Simulation summary

fluorinated (-111) facet of m-HfO2 carrying 18.3 F per nm², recoil ejection of HfF from the surface, 22.28 eV recoil along the outward surface normal applied to HfF as a unit, bridging ligands included, 3 Hf-O, 3 Hf-F and 1 F-Hf surface bonds, Hf 2.23 Å beneath the topmost atom, 1.31 nm² supercell, T = 0 K, single MD trajectory
functional: r2SCAN molecular dynamics
outgoing polar angle θ_out of HfF2O at the point of escape: 18 °
in-plane centre-of-mass kinetic energy of the HfF2O group as it comes free: 0.40 eV
internal kinetic energy E_kin,int of HfF2O on clearing the surface: 1.23 eV
slab kinetic energy at the moment of HfF2O escape: 5.12 eV
largest displacement of any substrate atom when the HfF2O fragment breaks free of the surface: 2.39 angstrom